| Formula | Symmetry | Theory | Remark | Result |
|---|---|---|---|---|
| NbTiSbO<sub>6</sub> | P2<sub>1</sub>/c | hybrid DFT (HSE06) | - | computed E<sub>gap</sub> 2.94 eV |
| MgTe<sub>2</sub>O<sub>5</sub> | Pbcn | r2SCAN with independent particles and HSE06's gap, where absorption reaches 1 per μm | 0.49 eV above the gap | photon energy at which the absorption coefficient reaches 1 μm⁻¹ 3.86 eV |
| Ga2GeS | I-42d | hybrid DFT (HSE06) | - | computed E<sub>gap</sub> 1.57 eV |
| Al<sub>2</sub>Mo<sub>3</sub>Si<sub>4</sub> | C222 | DFT (r2SCAN) | - | E<sub>f</sub> -0.43 eV/atom |